- Ir3 adsorbed on the fluorinated α-Al2O3(0001) surface with 15.3 bridging F atoms per nm², lowest-energy flat-lying configuration: r2SCAN+rVV10 shortest Ir-Ir distance within the cluster 2.34 Å, shortest distance to a surface F atom 3.45 Å, net Bader charge on the cluster 0.07 e, net Hirshfeld spin moment on the cluster 3.0 μB, adhesion energy against the free cluster frozen in this shape (positive if bound) 0.39 eV
- clean m-ZrO2(-111) surface with an adsorbed Ir_2 cluster, lowest-energy flat-lying configuration: r2SCAN+rVV10 shortest Ir-Ir distance within the cluster 2.34 Å, shortest distance to a surface O atom 2.05 Å, net Bader charge on the cluster -0.07 e, net Hirshfeld spin moment on the cluster 1.8 μB, adhesion energy against the free cluster frozen in this shape (positive if bound) 4.59 eV